{"formula": "4H-SiC", "case": "B-for-C substitution, 4H, C(k) site, q = -1, defect concentration 1×10²⁰ cm⁻³, free-carrier scattering neglected", "xc": "HSE06 (partly with r2SCAN force constants) + T-matrix and Boltzmann transport", "remark": "the same calculation in r2SCAN missed its lab check on dopants that give free carriers; the defect's scattering is probably a little low; the change in the bonds probably reaches beyond the atoms calculated", "lattice thermal conductivity at 300 K (perpendicular to c) [W/(m K)]": 461, "lattice thermal conductivity at 300 K (along c) [W/(m K)]": 376}